First-principles data

PbB2SnO6 (space group R-3), neutral B vacancy, 40-atom cell, from the pure elements by DFT-PBE (remark: doubtful: it includes the strain energy of another functional's geometry) => formation energy 9.66 eV
Mg2SSe (space group R3m), neutral Mg vacancy (next to 3 S and 1 Se), 32-atom cell, from the pure elements by LAK (remark: doubtful: it includes the strain energy of another functional's geometry) => formation energy 6.27 eV
W<sub>2</sub>MoGe<sub>2</sub>Si<sub>4</sub> (space group Fmm2), neutral germanium on the silicon site (next to 4 Ge, 1 Mo, 1 Si and 4 W), supercell size: 27 atoms, reference: pure elements by LAK (remark: doubtful: it includes the strain energy of another functional's geometry) => formation energy 0.72 eV
InGaMgO<sub>4</sub> (space group R3m), neutral indium on the gallium site, supercell size: 28 atoms, reference: pure elements by AM05 (remark: doubtful: it includes the strain energy of another functional's geometry) => formation energy 1.05 eV
NbTiS<sub>4</sub> (space group P-6m2), neutral titanium on the niobium site, supercell size: 24 atoms, reference: pure elements by DFT-PBE (remark: doubtful: it includes the strain energy of another functional's geometry) => formation energy -0.16 eV
BaTiSi<sub>3</sub>O<sub>9</sub> (space group P-6c2), neutral missing oxygen atom (2-fold site), supercell size: 28 atoms, reference: pure elements by MACE-MPA-0+D3(BJ) (machine-learned potential) => formation energy 6.23 eV
ordered Si<sub>0.5</sub>Ge<sub>0.5</sub> (space group Cm), neutral missing germanium atom (site 5 of 6), supercell of 36 atoms, under germanium-rich conditions by DFT-PBEsol => formation energy 3.11 eV
copper (space group Fm-3m), neutral copper self-interstitial, supercell size: 27 atoms, reference: pure elements by DFT-PBE => formation energy 4.54 eV
ordered Hf<sub>0.75</sub>Zr<sub>0.25</sub>O<sub>2</sub> (space group Amm2), neutral hafnium self-interstitial, supercell size: 24 atoms, reference: pure elements by DFT-PBE (remark: doubtful: it includes the strain energy of another functional's geometry) => formation energy 5.08 eV
2H-WSe2 (space group P63/mmc), neutral O interstitial, 24-atom cell, W-rich by PBE+D3(BJ) => formation energy -0.06 eV
PbSi<sub>5</sub>C<sub>6</sub> (space group P3m1), neutral silicon on the carbon site (site 1 of 6), supercell size: 36 atoms, reference: pure elements by DFT-PBEsol => formation energy 2.91 eV
ordered Sn<sub>0.75</sub>Si<sub>0.25</sub>O<sub>2</sub> (space group Cmmm), neutral missing oxygen atom (next to 3 Sn), supercell size: 24 atoms, reference: pure elements by DFT-PBE => formation energy 3.90 eV
barium orthotitanate (space group I4/mmm), neutral hydrogen interstitial defect, supercell size: 35 atoms, reference: pure elements by PET-OMat-S (machine-learned potential) => formation energy 2.32 eV
HfWN<sub>2</sub> (space group P3), neutral missing hafnium atom (6-fold site), supercell size: 36 atoms, reference: pure elements by DFT-PBE => formation energy 4.22 eV
alpha-calcium pentafluoroaluminate (space group C2/c), neutral oxygen interstitial defect, supercell size: 28 atoms, reference: pure elements by SevenNet-l3i5 (machine-learned potential) => formation energy 2.92 eV
hexagonal-diamond germanium (space group P6<sub>3</sub>/mmc), neutral monovacancy, supercell size: 48 atoms, reference: pure elements by WC (remark: doubtful: it includes the strain energy of another functional's geometry) => formation energy 2.07 eV; vs measured: Ge (diamond cubic, Fd-3m): vacancy formation energy 2 eV (approximate, charged vacancies, quenching)
cubic diamond (carbon), neutral carbon self-interstitial, supercell size: 54 atoms, reference: pure elements by DFT-PBE (remark: doubtful) => formation energy 11.98 eV
CoNi<sub>3</sub>Si<sub>8</sub> (space group Pm-3m), neutral missing silicon atom, supercell size: 24 atoms, reference: pure elements by DFT-PBE => formation energy 1.39 eV
ordered Sn<sub>0.2</sub>Si<sub>0.8</sub>C (space group R3m), neutral missing tin atom, supercell size: 40 atoms, reference: pure elements by vdW-DF2 (remark: doubtful: it includes the strain energy of another functional's geometry) => formation energy 1.42 eV
ordered In<sub>0.25</sub>Ga<sub>0.5</sub>Al<sub>0.25</sub>Sb (space group R3m), neutral missing gallium atom (site 2 of 2), supercell size: 32 atoms, reference: pure elements by DFT-PBEsol (remark: doubtful) => formation energy 2.01 eV
cubic barium zirconate (space group Pm-3m), neutral zirconium on the barium site, supercell size: 40 atoms, reference: pure elements by DFT-PBE => formation energy 3.81 eV
TaTi<sub>3</sub>Si<sub>4</sub> (space group Pmmm), neutral nitrogen interstitial defect, supercell size: 32 atoms, reference: pure elements by DFT-r2SCAN => formation energy 0.46 eV
ordered W<sub>0.5</sub>Mo<sub>0.5</sub>S<sub>2</sub>, neutral tungsten on the molybdenum site in a sheet, supercell size: 36 atoms, reference: pure elements by DFT-r2SCAN => formation energy 0.22 eV
Ta<sub>6</sub>O (space group C2/m), neutral nitrogen interstitial defect, supercell of 28 atoms, under tantalum-rich conditions by DFT-PBEsol => formation energy -2.33 eV
HfZr<sub>2</sub>CN<sub>2</sub> (space group P3m1), neutral missing nitrogen atom (next to 6 Zr), supercell size: 24 atoms, reference: pure elements by PET-OMAD-S (machine-learned potential) => formation energy 3.56 eV
tetragonal γ-lithium aluminum oxide, neutral missing lithium atom, supercell size: 32 atoms, reference: pure elements by DFT-PBEsol => formation energy 5.36 eV
WMoS2Se2 (space group P3m1), neutral Mo vacancy (next to 3 S and 3 Se), 36-atom cell, from the pure elements by PBE+D3(BJ) => formation energy 5.79 eV
ordered Sn<sub>0.125</sub>Ge<sub>0.625</sub>Si<sub>0.25</sub> (space group P3m1), neutral missing germanium atom (next to 3 Si and 1 Sn), supercell size: 32 atoms, reference: pure elements by PET-OMat-S (machine-learned potential) => formation energy 1.33 eV
YCo<sub>3</sub>B<sub>2</sub> (space group P6/mmm), neutral cobalt on the boron site, supercell size: 36 atoms, reference: pure elements by AM05 (remark: doubtful: it includes the strain energy of another functional's geometry) => formation energy 2.19 eV
YCo<sub>2</sub>Ge<sub>2</sub> (space group I4/mmm), neutral missing yttrium atom, supercell size: 25 atoms, reference: pure elements by DFT-r2SCAN (remark: doubtful: it includes the strain energy of another functional's geometry) => formation energy 4.07 eV
tantalum diarsenide (space group C2/m), neutral missing tantalum atom, supercell of 36 atoms, under arsenic-rich conditions by DFT-PBEsol => formation energy 2.42 eV
Pb<sub>2</sub>Bi<sub>2</sub>Te<sub>5</sub> (space group P-3m1), neutral lead self-interstitial, supercell size: 36 atoms, reference: pure elements by r²SCAN+rVV10 => formation energy 0.17 eV